Within DFT-r2SCAN, β-Si3N4 (P6_3/m) (at T = 300 K) is found to have a lattice thermal conductivity of 200 W/(m K), an isotopically pure lattice thermal conductivity of 210 W/(m K), a lattice thermal conductivity in 100 nm grains of 65 W/(m K), a lattice thermal diffusivity of 96 mm²/s, an isochoric heat capacity of 2.09 MJ/(m³ K) and a heat capacity weighted anharmonic linewidth percent of frequency of 0.17. In experiments on Si3N4 (P63/m), the thermal conductivity is 29 W/(m K) (ceramic, hot-pressed sintered body).

Within DFT-r2SCAN, BaB2C2 (I4/mcm) (at 600 K) is found to have a lattice thermal conductivity of 17 W/(m K), an isotopically pure lattice thermal conductivity of 18 W/(m K), a lattice thermal conductivity in 100 nm grains of 14 W/(m K), a lattice thermal diffusivity of 6.5 mm²/s, an isochoric heat capacity of 2.58 MJ/(m³ K) and a heat capacity weighted anharmonic linewidth percent of frequency of 1.5.

Ba2GdInSe5 (Cmc2_1) (at T = 300 K) was studied in r2SCAN+rVV10, where its lattice thermal conductivity (a) equals 3.0 W/(m K), its lattice thermal conductivity (b) equals 0.95 W/(m K) and its lattice thermal conductivity (c) equals 1.3 W/(m K).

Ca2PI (R-3m) (at 600 K) was studied in r2SCAN+rVV10, where its lattice thermal conductivity (a) equals 1.7 W/(m K), its lattice thermal conductivity (b) equals 1.7 W/(m K) and its lattice thermal conductivity (c) equals 0.95 W/(m K).

Within DFT-r2SCAN, Ba3In2(PO4)4 (P2_1/c) (at T = 600 K) is found to have a lattice thermal conductivity of 0.97 W/(m K), an isotopically pure lattice thermal conductivity of 0.97 W/(m K), a lattice thermal conductivity in 100 nm grains of 0.92 W/(m K), a lattice thermal diffusivity of 0.38 mm²/s, an isochoric heat capacity of 2.57 MJ/(m³ K) and a heat capacity weighted anharmonic linewidth percent of frequency of 6.2.

Within r2SCAN+U, Zn2CoO4 (P4122) (at 600 K) is found to have a lattice thermal conductivity (a) of 5.6 W/(m K), a lattice thermal conductivity (b) of 5.6 W/(m K) and a lattice thermal conductivity (c) of 6.2 W/(m K).

Within DFT-r2SCAN, MgHfWO6 (P42nm) (at 600 K) is found to have a lattice thermal conductivity of 3.1 W/(m K), an isotopically pure lattice thermal conductivity of 3.1 W/(m K), a lattice thermal conductivity in 100 nm grains of 2.5 W/(m K), a lattice thermal diffusivity of 0.93 mm²/s, an isochoric heat capacity of 3.30 MJ/(m³ K) and a heat capacity weighted anharmonic linewidth percent of frequency of 6.0.

Ni4B3 (Pnma) (at 300 K) was studied in DFT-r2SCAN (remark: metallic, and in good metals electrons carry most of the heat; the lattice part leaves out scattering by electrons, so may be too high), where its lattice thermal conductivity (a) equals 6.9 W/(m K), its lattice thermal conductivity (b) equals 9.7 W/(m K) and its lattice thermal conductivity (c) equals 8.1 W/(m K).